{"compound": "a shorted capacitor of wurtzite Ga0.67Sc0.33N (0001) between Si-ended NiSi2(111) electrodes", "system": "8 cation planes thick, ordered alloy with zigzag chains of the rarer cation, fluorite-type NiSi2 strained to fit the film, abrupt single-domain model", "method": "r2SCAN+rVV10", "remark": "not checked against measurements", "P_z(film center)/P_z(bulk) [%]": 100}
{"compound": "shorted capacitor of wurtzite Al0.67Sc0.33N (0001) on Ti-ended TiN(111) and under W(110)", "system": "8 cation planes thick, ordered alloy with zigzag chains of the rarer cation, rock-salt TiN and bcc W strained to fit the film, abrupt single-domain model, polarized away from the top interface", "method": "r2SCAN+rVV10", "remark": "not checked against measurements; the bottom electrode is strained by up to 5.6%", "P_z(film center)/P_z(bulk) [%]": 104}
{"compound": "a shorted capacitor of wurtzite Ga0.67Sc0.33N (0001) between CoAl(110) electrodes", "system": "8 cation planes thick, ordered alloy with zigzag chains of the rarer cation, CsCl-type CoAl strained to fit the film, abrupt single-domain model", "method": "r2SCAN+rVV10", "remark": "not checked against measurements; the electrode is strained by up to 6.6%", "P_z(film center)/P_z(bulk) [%]": 103}